Calculated properties

(0 1 0) CoFe surface [Cmmm], 12.0 Å film; RPBE; net magnetization 2.22 μB/atom
(0 1 0) Cd$_{2}$MnS$_{3}$ surface [Imm2], 12.1 Å film; DFT-PBE; net magnetization 0.83 μB/atom